Calculated properties

At the DFT-HSE06 level, w-Al0.75Sc0.25N:La with La at 8.33% of cation sites (σ = 0, monodomain, single SQS configuration, Al32Sc12La4N48) (remark: the same calculation in r2SCAN+rVV10 missed its lab check) shows a piezoelectric strain coefficient d33 of 16.3 pm/V, a piezoelectric strain coefficient d31 of -6.2 pm/V, a piezoelectric strain coefficient d15 of -4.9 pm/V and a thin-film piezoelectric coefficient d33,f along c, substrate-clamped of 9.95 pm/V.

At the DFT-HSE06 level, ZnO (wurtzite), Na content 4.17% and Al content 4.17% of cation sites (σ = 0, monodomain, single SQS configuration, Zn44Na2Al2O48) (remark: the same calculation in r2SCAN+rVV10 missed its lab check) shows a piezoelectric strain coefficient d33 of 10.0 pm/V, a piezoelectric strain coefficient d31 of -4.8 pm/V, a piezoelectric strain coefficient d15 of -9.9 pm/V and a thin-film piezoelectric coefficient d33,f along c, substrate-clamped of 5.42 pm/V.

At the DFT-r2SCAN level, polar orthorhombic (Pca21) HfO2 with Yb on 12.5% of the cation sites and compensating vacancies on 3.12% of the O sites (stress-free, one quasi-random Hf28Yb4O62 cell, single domain, axis 1 the long one and 3 along the polarization as counted from fluorite) (remark: not checked against measurements) shows a piezoelectric strain coefficient d33 of -0.7 pm/V, a piezoelectric strain coefficient d31 of 0.1 pm/V, a piezoelectric strain coefficient d32 of -2.5 pm/V, a piezoelectric strain coefficient d15 of 1.7 pm/V, a piezoelectric strain coefficient d24 of 8.1 pm/V and a thin-film piezoelectric coefficient d33,f along c, substrate-clamped of -1.46 pm/V.

According to DFT-HSE06, polar orthorhombic (Pca21) HfO2 with La on 3.12% of the cation sites, Gd on 3.12% of the cation sites and compensating vacancies on 1.56% of the O sites (stress-free, one quasi-random Hf30LaGdO63 cell, single domain, axis 1 the long one and 3 along the polarization as counted from fluorite) (remark: not checked against measurements) has a piezoelectric strain coefficient d33 of -2.0 pm/V, a piezoelectric strain coefficient d31 of -3.5 pm/V, a piezoelectric strain coefficient d32 of -2.1 pm/V, a piezoelectric strain coefficient d15 of -3.7 pm/V, a piezoelectric strain coefficient d24 of 5.3 pm/V and a thin-film piezoelectric coefficient d33,f along c, substrate-clamped of -3.60 pm/V.

According to DFT (LDA), wurtzite GaN with Mg on 12.5% of the cation sites and Mo on 4.17% of the cation sites (stress-free, one quasi-random Ga40Mg6Mo2N48 cell, single domain) (remark: the same calculation in r2SCAN+rVV10 missed its lab check) has a piezoelectric strain coefficient d33 of 4.5 pm/V, a piezoelectric strain coefficient d31 of -2.0 pm/V, a piezoelectric strain coefficient d15 of -3.4 pm/V and a thin-film piezoelectric coefficient d33,f along c, substrate-clamped of 3.22 pm/V.

At the DFT (LDA) level, Be/O co-substituted wurtzite Al0.67Sc0.33N (4.17% of cation sites Be, 4.17% of anion sites O) (σ = 0, monodomain, single SQS configuration, Al30Sc16Be2N46O2) (remark: the same calculation in r2SCAN+rVV10 missed its lab check) shows a piezoelectric strain coefficient d33 of 34.2 pm/V, a piezoelectric strain coefficient d31 of -11.7 pm/V, a piezoelectric strain coefficient d15 of -2.2 pm/V and a thin-film piezoelectric coefficient d33,f along c, substrate-clamped of 17.16 pm/V.

At the DFT-HSE06 level, AlN (wurtzite), B content 8.33% and La content 8.33% of cation sites (σ = 0, monodomain, single SQS configuration, Al40B4La4N48) (remark: the same calculation in r2SCAN+rVV10 missed its lab check) shows a piezoelectric strain coefficient d33 of 7.7 pm/V, a piezoelectric strain coefficient d31 of -3.3 pm/V, a piezoelectric strain coefficient d15 of -4.6 pm/V and a thin-film piezoelectric coefficient d33,f along c, substrate-clamped of 5.23 pm/V.

At the DFT (LDA) level, w-Al0.67Sc0.33N:Y with Y at 16.7% of cation sites (σ = 0, monodomain, single SQS configuration, Al24Sc16Y8N48) (remark: the same calculation in r2SCAN+rVV10 missed its lab check) shows a piezoelectric strain coefficient d33 of 63.7 pm/V, a piezoelectric strain coefficient d31 of -22.9 pm/V, a piezoelectric strain coefficient d15 of -2.4 pm/V and a thin-film piezoelectric coefficient d33,f along c, substrate-clamped of 22.32 pm/V.